{"compound": "Si dangling bond (backed by two Si and one O) with added F near the interface of HfO2/SiO2 on Si(001)", "system": "d = 0.5 Å into Si, interface 4: lower Si(001)/SiO2", "method": "HSE06", "remark": "one site in one model; the site was built around H, so may be tight; a lower structure may be missing; not checked against measurements", "F binding energy for a Fermi level at the top of the Si valence band, measured from interstitial F lying 6.5 Å into the Si (positive means bound) [eV]": 2.73, "energy released on capture of an interstitial F atom from 6.5 Å inside the Si with the Fermi level midway between the VBM and CBM of Si [eV]": 3.54, "E_b (relative to F_i at 6.5 Å depth in Si, E_F = E_C of Si, positive if bound) [eV]": 3.54}